Compound & Symmetry & Theory & Interband contribution to ε2 at 0.5 eV & Interband contribution to ε2 at 0.75 eV & Interband contribution to ε2 at 1 eV & Interband contribution to ε2 at 1.25 eV & Interband contribution to ε2 at 1.5 eV & Interband contribution to ε2 at 2 eV \\
\hline
orthorhombic Co3Ni & Pmmn, orthorhombic & DFT (r2SCAN) & 44 & 33 & 27 & 36 & 44 & 38 \\
hexagonal HfCuIn & P63mc, hexagonal & DFT (r2SCAN) & 2.1 & 32 & 25 & 25 & 32 & 16 \\